{"formula": "a-Si24.6Al8.4La2.1O64.9", "xc": "DFT (r2SCAN)", "remark": "a learned potential made the glass", "energy of formation [eV/atom]": -2.999}
{"formula": "a-AsSbTeSe (atomic ratio As:Sb:Te:Se = 10:30:42:18)", "xc": "r2SCAN with HSE06's shift", "remark": "a learned potential made the glass", "refractive index at 1550 nm": 4.587}
{"formula": "amorphous Ta62Ti38 oxide", "xc": "r2SCAN with HSE06's shift", "remark": "a learned potential made the glass", "computed optical band gap (Tauc) [eV]": 4.23, "refractive index at 633 nm": 2.213}
{"formula": "a-Ta14Te17.1O69", "xc": "DFT (r2SCAN)", "remark": "a learned potential made the glass", "static dielectric constant ε_0": 19.4}
{"formula": "amorphous Zr35Al34Hf20Ba11 oxide", "xc": "r2SCAN with HSE06's shift", "remark": "a learned potential made the glass", "computed optical band gap (Tauc) [eV]": 5.34, "refractive index at 633 nm": 1.951}
{"formula": "amorphous Hf62Ba30Al8 oxide", "xc": "DFT (r2SCAN)", "remark": "a learned potential made the glass", "static dielectric constant ε_0": 17.4}
{"formula": "a-Al19.4Ti12.6Nb3.9O64.1", "xc": "r2SCAN with HSE06's shift", "remark": "a learned potential made the glass", "computed optical band gap (Tauc) [eV]": 4.25, "refractive index at 633 nm": 2.016}
{"formula": "amorphous 66SnO2·20SiO2·14MgO", "xc": "r2SCAN with HSE06's shift", "remark": "a learned potential made the glass", "computed optical band gap (Tauc) [eV]": 2.96, "refractive index at 633 nm": 1.896}
{"formula": "a-Hf26.5Ta5.8O67.6", "xc": "r2SCAN with HSE06's shift", "remark": "a learned potential made the glass", "computed optical band gap (Tauc) [eV]": 5.01, "refractive index at 633 nm": 2.105}
{"formula": "amorphous Sn37In27Si22Ga14 oxide", "xc": "r2SCAN+rVV10", "remark": "a learned potential made the glass", "ρ [g/cc]": 5.549, "elastic modulus (E) [GPa]": 108, "mean number of nearest neighbours around a cation": 5.21, "avg. bond length [Å]": 1.995, "formation energy E_f [eV/atom]": -2.06}
{"formula": "amorphous Si40Te60", "xc": "r2SCAN+rVV10", "remark": "a learned potential made the glass", "ρ [g/cc]": 4.272, "elastic modulus (E) [GPa]": 21.5, "CN_avg": 2.81, "avg. bond length [Å]": 2.514, "formation energy E_f [eV/atom]": 0.0280}
{"formula": "a-Si18.4B8.7Ti7.7O65.2", "xc": "r2SCAN+rVV10", "remark": "a learned potential made the glass", "ρ [g/cc]": 2.417, "elastic modulus (E) [GPa]": 51.9, "mean number of nearest neighbours around a cation": 3.89, "avg. bond length [Å]": 1.628, "formation energy E_f [eV/atom]": -2.92}
{"formula": "a-Hf27.9Al6.9Y5.7O29.8N29.8", "xc": "r2SCAN with HSE06's shift", "remark": "a learned potential made the glass", "computed optical band gap (Tauc) [eV]": 3.40, "refractive index at 633 nm": 2.367}
{"formula": "amorphous Si18As7Se40.5S34.5", "xc": "hybrid DFT (HSE06)", "remark": "a learned potential made the glass", "computed gap without tail states [eV]": 2.86}
{"formula": "a-SiCaAlOxNy (Si:Ca:Al = 58:28:14, O:N = 93:7)", "xc": "r2SCAN with HSE06's shift", "remark": "a learned potential made the glass", "computed optical band gap (Tauc) [eV]": 6.03, "refractive index at 633 nm": 1.618}
{"formula": "amorphous Si27Se73", "xc": "r2SCAN with HSE06's shift", "remark": "a learned potential made the glass; this method failed a lab check: Tauc gap, between like materials", "computed optical band gap (Tauc) [eV]": 2.07}